Simulation summary

Calculations on ReMn5Pt2 (space group P4/mmm) (+1.5% (001) biaxial strain) with PBE (remark: doubtful) yield an average of the two in-plane principal stresses (tension taken as positive) of 4.130 GPa.
With PBEsol, we obtain for Ge2Sb2Te5 (GST) (space group Cm) (+2.4% (100) biaxial strain) an average of the two in-plane principal stresses (tension taken as positive) of 2.102 GPa.
Calculations on Au3Ag3Sn2 (space group Amm2) ((001) in-plane biaxial strain of -3.6%, no out-of-plane cell relaxation) with LDA yield an average of the two in-plane principal stresses (tension taken as positive) of -13.03 GPa.
With PBEsol, we obtain for GaBAs2 (space group R3m) (+3% (0001) biaxial strain) an average of the two in-plane principal stresses (tension taken as positive) of 5.276 GPa.
Calculations on Ga2AlAs3 (space group Imm2) (+2% biaxial strain in the (001) plane) with PBEsol yield an average of the two in-plane principal stresses (tension taken as positive) of 2.088 GPa.
With LDA, we obtain for GeSi2N4 (space group Pm) (-3.6% biaxial strain in the (100) plane) an average of the two in-plane principal stresses (tension taken as positive) of -16.70 GPa.
Calculations on 4H-zinc sulphide (-3% (0001) biaxial strain) with revPBE+D3(BJ) (remark: doubtful) yield an average of the two in-plane principal stresses (tension taken as positive) of -4.969 GPa.
With PBE, we obtain for Ca2Cu6P5 (space group I4/mmm) (+1% (001) biaxial strain) (remark: doubtful) an average of the two in-plane principal stresses (tension taken as positive) of 1.304 GPa.
With PBEsol, we obtain for Cd4Hg2SeTe5 (space group P3m1) ((0001) in-plane biaxial strain of +2.4%, no out-of-plane cell relaxation) an average of the two in-plane principal stresses (tension taken as positive) of 2.131 GPa.
With PBEsol, we obtain for ScInN2 (space group C2/m) (+2% biaxial strain in the (001) plane, other dimensions held) an average of the two in-plane principal stresses (tension taken as positive) of 8.734 GPa.
Calculations on K2Si2O5 (potassium disilicate) (space group I4_1/a) (+2% (110) biaxial strain) with PBEsol yield an average of the two in-plane principal stresses (tension taken as positive) of 1.429 GPa.
With optB88-vdW, we obtain for ordered HfS0.25Se1.75 (space group P3m1) (-1% (0001) biaxial strain) an average of the two in-plane principal stresses (tension taken as positive) of -1.430 GPa.
With PBE, we obtain for ReMoO6 (space group Cmmm) ((100) in-plane biaxial strain of +1.5%, no out-of-plane cell relaxation) an average of the two in-plane principal stresses (tension taken as positive) of 6.559 GPa.
Calculations on Cu6SeS5 (space group Cm) ((010) in-plane biaxial strain of -2.4%, no out-of-plane cell relaxation) with PBEsol (remark: doubtful) yield an average of the two in-plane principal stresses (tension taken as positive) of -5.529 GPa.
With PBE, we obtain for Ag2CuSn (space group P2_1/m) (+2.4% (001) biaxial strain) an average of the two in-plane principal stresses (tension taken as positive) of 1.465 GPa.
Calculations on Hf3NbO8 (space group Pm-3m) (+3% biaxial strain in the (001) plane) with r²SCAN yield an average of the two in-plane principal stresses (tension taken as positive) of 17.78 GPa.
Calculations on La2BiSb3 (space group Aem2) (-2% (001) biaxial strain) with PBEsol yield an average of the two in-plane principal stresses (tension taken as positive) of -2.550 GPa.
Calculations on ordered GaSe0.625S0.375 (space group P3m1) (-3% (0001) biaxial strain) with PBE+D3(BJ) yield an average of the two in-plane principal stresses (tension taken as positive) of -4.029 GPa.
Calculations on Al3B5N8 (space group C2) ((100) in-plane biaxial strain of +3%, no out-of-plane cell relaxation) with rev-vdW-DF2 yield an average of the two in-plane principal stresses (tension taken as positive) of 20.20 GPa.
Calculations on BaSrZr2O6 (space group P4/mmm) (+3% (001) biaxial strain) with r²SCAN yield an average of the two in-plane principal stresses (tension taken as positive) of 9.568 GPa.
Calculations on Cd2Sn4S3Se3 (space group P2/m) ((100) in-plane biaxial strain of +3%, no out-of-plane cell relaxation) with PBEsol yield an average of the two in-plane principal stresses (tension taken as positive) of 3.553 GPa.
Calculations on Sr2HfTiO6 (space group I4/m) ((001) in-plane biaxial strain of +3.6%, no out-of-plane cell relaxation) with PBEsol yield an average of the two in-plane principal stresses (tension taken as positive) of 11.71 GPa.
Calculations on Ge7Si3 (space group R3m) (+3% biaxial strain in the (0001) plane, other dimensions held) with PBEsol yield an average of the two in-plane principal stresses (tension taken as positive) of 4.942 GPa.
Calculations on PtAgCuAl (space group Pmmm) (+2% (001) biaxial strain) with PBEsol (remark: doubtful) yield an average of the two in-plane principal stresses (tension taken as positive) of 4.109 GPa.